| Formula | Space group | Functional | Formation enthalpy [eV/atom] |
|---|---|---|---|
| Y4InN5 | P2/m | r2SCAN | -1.53 |